First-principles data

Formula	Symmetry	System	Method	Remark	Highest-frequency Γ mode without LO–TO splitting [cm⁻¹]
In2Al4N3As3	P3m1	-	DFT (r2SCAN)	without LO-TO splitting	694
RaSrSeTe	R3m	on the lattice of BaSrSeTe	DFT (PBEsol)	without LO-TO splitting	142
MgPtPdGa	Pmmm	-	MACE-MPA-0 (machine-learned potential)	without LO-TO splitting	269
Cd<sub>2</sub>SnSiAs<sub>4</sub>	I-4, no. 82	-	DFT (r2SCAN)	without LO-TO splitting	371
V<sub>5</sub>Al	Cmmm, no. 65	-	hybrid DFT (HSE06)	without LO-TO splitting	391
ordered Cd<sub>0.25</sub>Zn<sub>0.75</sub>O	P-4m2, no. 115	-	PET-OMat-S (machine-learned potential)	without LO-TO splitting	500
ordered Ba<sub>0.5</sub>Ca<sub>0.5</sub>As	P-6m2, no. 187	+2% strain applied along the [1-100] axis	DFT (r2SCAN)	without LO-TO splitting	228
SrCaAuSb	F-43m, no. 216	+1.5% strain applied along the [100] axis	hybrid DFT (HSE06)	without LO-TO splitting	152
AuLi<sub>3</sub>	Pm-3m, no. 221	-	MACE-MPA-0 (machine-learned potential)	without LO-TO splitting	373
TiCr<sub>2</sub>CN<sub>2</sub>	P3m1, no. 156	-	PET-OMat-S (machine-learned potential)	without LO-TO splitting	788
Hf2AlSi2	Immm	-	DFT (PBEsol)	without LO-TO splitting	453
SrAg<sub>2</sub>GaS<sub>4</sub>	I-42m, no. 121	-	MACE-MPA-0 (machine-learned potential)	without LO-TO splitting	309
Zr<sub>5</sub>Zn	P-62m, no. 189	-	MACE-MPA-0 (machine-learned potential)	without LO-TO splitting	153
NaIn<sub>2</sub>Cl<sub>3</sub>	Immm, no. 71	-	DFT (r2SCAN)	without LO-TO splitting	191
AlNiF6	R-3	on the lattice of CrNiF6	DFT (PBEsol)	without LO-TO splitting	614
WPtCu	P4/nmm, no. 129	(110) in-plane biaxial strain of +2%, no out-of-plane cell relaxation	MACE-MPA-0 (machine-learned potential)	without LO-TO splitting	180
La<sub>2</sub>AgIn<sub>3</sub>	P3m1, no. 156	1.5 GPa	MACE-MPA-0 (machine-learned potential)	without LO-TO splitting	153
HfPdGa<sub>2</sub>	P4/mmm, no. 123	-	SevenNet-0 (machine-learned potential)	without LO-TO splitting	162
BaCaAg<sub>2</sub>As<sub>2</sub>	P-3m1, no. 164	(11-20) in-plane biaxial strain of +2%, no out-of-plane cell relaxation	DFT (r2SCAN)	without LO-TO splitting	188
Ag<sub>2</sub>TiSeTe<sub>2</sub>	Cmc2<sub>1</sub>, no. 36	-	PET-OMat-S (machine-learned potential)	without LO-TO splitting	292
MgHg<sub>2</sub>S<sub>3</sub>	Cc, no. 9	-	hybrid DFT (HSE06)	without LO-TO splitting	342
ordered Si<sub>0.1</sub>Ge<sub>0.9</sub>	I-4m2, no. 119	-1.6% strain applied along the [110] axis	Tersoff (force field)	without LO-TO splitting	434
Ca<sub>2</sub>AgSi	Fm-3m, no. 225	-	PET-OMAD-S (machine-learned potential)	without LO-TO splitting	220
CoN	F-43m	at 12 GPa	AM05	without LO-TO splitting	690